First-principles data

Formula, Symmetry, Case, Functional, Remark, Result
brookite (titania), -, lithium in an interstitial position, HSE06, further charges may be stable, (+/0) CTL above the VBM 3.72 eV; donor ionization energy (+/0) 0.15 eV
ordered CdTe₀.₈₇₅Se₀.₁₂₅, F4̄3m, "tellurium antisite on the cadmium site, 16e site at (0.62, 0.62, 0.62), most favorable growth conditions for the defect", r²SCAN+rVV10 with HSE06 band edges, further charges may be stable, formation energy for EF in the middle of the band gap 1.31 eV
CsAgO(101) slab, I4/mmm, "terminated by a half layer of Cs, with O beneath", r²SCAN+rVV10, -, surface formation energy 0.40 J/m²
ordered InSb₀.₂₅As₀.₇₅, P4̄3m, "As–Sb antisite pair, charge: 0", r²SCAN+rVV10, -, site-exchange energy for two neighboring atoms -0.14 eV
BaMn₂Bi₂(101) slab, I4/mmm, "Bi-terminated, with Mn beneath, from the bulk band edges", HSE06, -, valence band maximum below the vacuum level 4.55 eV
SrZr₄(AsO₄)₆, R3̄, "nitrogen atom occupying an oxygen lattice site, 18f lattice site located at 0.01, 0.18, 0.09", HSE06, -, (+/0) CTL above the VBM 1.55 eV; donor ionization energy (+/0) 4.85 eV; acceptor ionization energy (0/-) 2.83 eV; (0/-) CTL below the CBM 3.58 eV
Zr5Sn2C3, R-3m, "(10-11) surface, ending in Zr over C, Sn, Zr and Zr", r2SCAN, -, vacuum work function 3.32 eV
ThPtIn, P-62m, "(0001) surface, ending in Pt2In3 over Th3Pt", r2SCAN, -, vacuum work function 4.40 eV
GaAl7N8, Cm, Mg on Ga's site, DD-RSH-CAM, further charges may be stable, acceptor ionization energy (0/-) 1.31 eV; (0/-) CTL below the CBM 4.74 eV
SnO2, P42/mnm, "Cl migration by the vacancy mechanism, rutile, on O's site, paired with a vacancy of O, charge +1", r2SCAN, "The lowest form has the vacancy as far from the guest as the definition allows, so they may repel, and be kept together only by the definition", "Em along [0 0 1] 3.62 eV; highest TS energy among impurity hops 2.29 eV; Em (3D, upper bound) 3.68 eV"
Ba₄Cu₂O₇(101̄) slab, P2₁/c, "Ba-terminated, with O, O and CuO beneath", r2SCAN, -, occupied surface-state energy referenced to the valence band top 0.18 eV; isotropic part of the surface stress tensor (positive for tension) 1.0 N/m
Cu₂ZnSnSe₃S(11̄0) slab, P1, "CuSe-terminated, with ZnSe beneath, from the bulk band edges", r2SCAN, -, valence band maximum below the vacuum level 5.51 eV
Ni0.733Fe0.267Al, Pm-3m, random alloy, r2SCAN, -, mean absolute spin magnetic moment within Fe atomic spheres 1.44 μB; mean absolute spin magnetic moment within Ni atomic spheres 0.05 μB
VPt(101) slab, P4/mmm, "VPt-terminated, with VPt beneath", r2SCAN, -, vacuum work function 4.71 eV
Sc6TeO12, R-3, Sc on Te's site, r²SCAN with HSE06 band edges, -, (2-/3-) CTL above the VBM 1.49 eV; (2-/3-) CTL below the CBM 3.92 eV
BaZnGaF₇, P2₁/c, hydrogen in an interstitial position, r²SCAN with HSE06 band edges, -, (+/-) CTL above the VBM 5.55 eV; (+/-) CTL below the CBM 1.86 eV